Calculated properties

PET-OMat-S (machine-learned potential) run on LaLu3Ni4Sn2 (Amm2) finished: Voigt–Reuss–Hill shear modulus = 37.44 GPa, E_Hill = 97.95 GPa, highest Γ-point phonon frequency of the simulation cell = 198.7 1/cm, mixing enthalpy with respect to P4/mbm La₂Ni₂Sn and P4/mbm Lu₂Ni₂Sn = 17.48 meV per atom, Hill-averaged Poisson ratio = 0.308, longitudinal sound velocity v_l (polycrystalline) = 3.748 km s⁻¹
PBEsol run on TiRuFeGe(110) (No. 216), 4.2 Å film finished: maximum site-projected spin moment = 1.262 Bohr magnetons
sX-LDA run on KTeOF₃ (No. 4), In-for-Te substitution, 25% In finished: theoretical HOMO-LUMO gap = 4.301 eV, total spin magnetic moment of the cell = 1 Bohr magnetons, maximum site-projected spin moment = 0.867 Bohr magnetons
HSE06+D3 run on BTeS (No. 2) finished: effective mass of electrons = 0.42 m₀
PBEsol run on SnSeTe (No. 62), Bi-for-Sn substitution, 1 in 8 finished: electronic DOS in a window of about ±0.4 eV centered on the Fermi energy = 0.342 states/eV per atom
PBEsol run on NiPtBi3 (P21/m) finished: bulk modulus K = 78 GPa
PET-OMat-S (machine-learned potential) run on Ca₂NI (No. 194), Sr-for-Ca substitution, 1 in 16 finished: substitution energy = 0.27 eV
r2SCAN run on Ti₂Mo₆CN₃ (No. 5), P-for-N substitution (next to 6 Mo), 1 in 9 finished: substitution energy = 2.70 eV
PBEsol run on La6IrCo (P-1) finished: atomic volume = 32.3 Å^3/atom
r2SCAN run on Sc₃RhGaAl₂Sn₂ (No. 38) finished: bulk modulus K = 92 GPa
PBEsol run on Ba₂YS₃(010) (No. 12), 18.9 Å film finished: electronic DOS in a window of about ±0.2 eV centered on the Fermi energy = 0.312 states/eV per atom
LDA run on Cs₂KIrH₆(110) (No. 225), 6.2 Å film finished: theoretical smallest direct gap = 1.662 eV